OFR2 run on PdAuIn2 (space group Fm-3m) finished: density of states within about 0.2 eV of the Fermi level = 0.250 states/eV per atom, mean Fermi velocity = 11.35 10⁵ m/s
HSE03 run on PtAgCu3 (space group R3m) finished: density of states within about 0.2 eV of the Fermi level = 0.278 states/eV per atom
r2SCAN+D3(BJ) run on LaAl2Si2 (space group P-3m1) finished: density of states within about 0.2 eV of the Fermi level = 0.358 states/eV per atom
r²SCAN run on Li2Si (space group R-3m) finished: density of states within about 0.2 eV of the Fermi level = 0.170 states/eV per atom, Drude plasma energy (mean over directions) = 4.150 eV, Drude plasma energy (in the basal plane) = 4.782 eV, Drude plasma energy (along c) = 2.434 eV, resistivity times mean free path, ρλ (mean over directions) = 23.12 10⁻¹⁶ Ω m², resistivity times mean free path, ρλ (in the basal plane) = 17.46 10⁻¹⁶ Ω m²
rSCAN run on β-MoGe2 (space group I4/mmm), -1.2% uniaxial strain along [100] finished: density of states within about 0.2 eV of the Fermi level = 0.173 states/eV per atom, mean Fermi velocity = 4.133 10⁵ m/s, energy relative to the unstrained cell = 2.143 meV/atom, uniaxial stress, positive in tension = -3.664 GPa
PBEsol run on TiPtAg (space group I4mm) finished: density of states within about 0.2 eV of the Fermi level = 0.523 states/eV per atom, mean Fermi velocity = 3.430 10⁵ m/s
r²SCAN run on PdNi2Ga (space group P4/mmm) finished: density of states within about 0.2 eV of the Fermi level = 0.610 states/eV per atom, mean Fermi velocity = 3.115 10⁵ m/s, spin polarisation near the Fermi level = -64.92 %, largest spin moment on one atom = 0.478 μB
r²SCAN run on Ni3Cu2 (space group R-3m), at 8 GPa finished: density of states within about 0.2 eV of the Fermi level = 0.943 states/eV per atom, spin polarisation near the Fermi level = -63.20 %, largest spin moment on one atom = 0.636 μB
GFN1-xTB (tight binding) run on Si4CGe3 (space group Amm2), at 12 GPa finished: density of states within about 0.2 eV of the Fermi level = 0.170 states/eV per atom
LDA run on IrPt2Al2 (space group P-3m1), at 10 GPa finished: density of states within about 0.2 eV of the Fermi level = 0.229 states/eV per atom
optB88-vdW run on MoTeS4 (space group P2/m), +3% biaxial strain in the (100) plane, other dimensions held finished: density of states within about 0.2 eV of the Fermi level = 0.316 states/eV per atom, spin polarisation near the Fermi level = 58.12 %, largest spin moment on one atom = 1.711 μB
MS1 run on BaN2 (space group C2/c) finished: density of states within about 0.2 eV of the Fermi level = 0.476 states/eV per atom
LDA run on AuNi2Sn (space group P4/mmm) finished: density of states within about 0.2 eV of the Fermi level = 0.556 states/eV per atom, mean Fermi velocity = 3.921 10⁵ m/s
HSE06+D3(BJ) run on Ti3S2Se4 (space group P3m1), +1% biaxial strain in the (0001) plane finished: density of states within about 0.2 eV of the Fermi level = 0.107 states/eV per atom, energy relative to the unstrained cell = 2.085 meV/atom, mean in-plane stress, positive in tension = 1.708 GPa
HSE06 run on HfNbCGa (space group P6_3mc), on the lattice of HfNbCSn finished: density of states within about 0.2 eV of the Fermi level = 0.250 states/eV per atom
PBEsol run on TaPt (space group P4/nmm), +3% biaxial strain in the (100) plane, other dimensions held finished: density of states within about 0.2 eV of the Fermi level = 0.479 states/eV per atom, mean Fermi velocity = 5.504 10⁵ m/s, energy relative to the unstrained cell = 45.80 meV/atom, mean in-plane stress, positive in tension = 13.80 GPa
WC run on CaPdNiP2 (space group I-4m2) finished: density of states within about 0.2 eV of the Fermi level = 0.429 states/eV per atom
HISS run on MgAu2AgAl2 (space group P-3m1) finished: density of states within about 0.2 eV of the Fermi level = 0.241 states/eV per atom
optB88-vdW run on In4NPAs2 (space group R3m), +2% uniaxial strain along [1-100] finished: density of states within about 0.2 eV of the Fermi level = 0.094 states/eV per atom
AM05 run on ZrCuAl2 (space group P4/mmm) finished: density of states within about 0.2 eV of the Fermi level = 0.390 states/eV per atom, mean Fermi velocity = 5.482 10⁵ m/s
WC run on Hg2CuTi-type Ti2CoSi finished: density of states within about 0.2 eV of the Fermi level = 0.360 states/eV per atom, mean Fermi velocity = 1.319 10⁵ m/s, spin polarisation near the Fermi level = 25.56 %, largest spin moment on one atom = 1.306 μB
rSCAN run on B4N2PAs (space group P3m1), at 12 GPa finished: density of states within about 0.2 eV of the Fermi level = 0.067 states/eV per atom
SCAN run on D022 TaPd3 (space group I4/mmm) finished: density of states within about 0.2 eV of the Fermi level = 0.326 states/eV per atom, mean Fermi velocity = 5.691 10⁵ m/s
r2SCAN+rVV10 run on Ti4GeC2S (space group P-6m2) finished: density of states within about 0.2 eV of the Fermi level = 0.386 states/eV per atom